{"compound": "LiGe₂N₃", "space_group": "Cc, No. 9", "method": "DFT (r2SCAN)", "ρ_calc [g/cm^3]": 4.92, "decomposition energy (negative if stable) [meV atom⁻¹]": 24, "cohesive energy per atom [eV/atom]": 4.38}
{"compound": "EuYF₅", "space_group": "P4/nbm, No. 125", "method": "DFT (r2SCAN)", "ρ_calc [g/cm^3]": 6.10, "decomposition energy (negative if stable) [meV atom⁻¹]": 12, "cohesive energy per atom [eV/atom]": 5.84}
{"compound": "Cs2VO3", "space_group": "Cmcm", "method": "r2SCAN+U", "theoretical energy band gap [eV]": 1.9}
{"compound": "BaMnAs2", "space_group": "Cmcm", "method": "DFT (r2SCAN)", "formation energy per atom [eV/atom]": -0.9}
{"compound": "Cs₂SrSn₄", "space_group": "Cmcm, No. 63", "method": "DFT (PBE)", "theoretical smallest direct gap [eV]": 0.78}
{"compound": "CaCo2P2", "space_group": "I4/mmm", "system": "no spin", "method": "DFT (r2SCAN)", "compression modulus [GPa]": 99}
{"compound": "CsKSn₂O₃", "space_group": "R32, No. 155", "method": "r2SCAN+rVV10", "decomposition energy (negative if stable) [meV atom⁻¹]": 18}
{"compound": "LuRu₃B₂", "space_group": "P6/mmm, No. 191", "method": "DFT (r2SCAN)", "net spin moment [μB per atom]": 0.0}